DFT results

compound	system	theory	remark	result
clean rutile TiO$_{2}$(110)	ordered monolayer of the carboxylic acid C11H5F17O2 (R-COOH → RCOO* + H*, R = 1H,1H,2H,2H-perfluorodecyl, H* on a surface anion), 2.09 molecules per nm², 2 per cell	r2SCAN+rVV10 on rev-vdW-DF2 geometries	not checked against measurements; sensitive to the slab's thickness	monolayer formation energy per molecule from the uncoated substrate and the vapor (negative values favorable) -2.85 eV
clean rutile SnO$_{2}$(110)	ordered monolayer of the alcohol C4H10O (R-OH → RO* + H*, R = butyl, H* on a surface anion), 3.11 molecules per nm², 2 per cell	r2SCAN+rVV10 on rev-vdW-DF2 geometries	not checked against measurements; sensitive to the slab's thickness	monolayer formation energy per molecule from the uncoated substrate and the vapor (negative values favorable) -2.18 eV
clean β-Ga$_{2}$O$_{3}$(010) slab	ordered monolayer of the sulfonic acid C18H38O3S (R-SO3H → RSO3* + H*, R = octadecyl, H* on a surface anion), 4.37 molecules per nm², 3 per cell	r2SCAN+rVV10 on rev-vdW-DF2 geometries	not checked against measurements; the uncoated surface has a lower, rebuilt form	monolayer formation energy per molecule from the uncoated substrate and the vapor (negative values favorable) -4.47 eV
unmodified AlN (10$\bar{1}$0) surface	ordered monolayer of the thiol C2H6S (R-SH → RS* + H*, R = ethyl, H* on a surface anion), 4.32 molecules per nm², 2 per cell	rev-vdW-DF2	not checked against measurements	monolayer formation energy per molecule from the uncoated substrate and the vapor (negative values favorable) -3.05 eV; area-normalised energy of reaction between the uncoated substrate and the vapour (negative when exothermic) -13.2 eV/nm²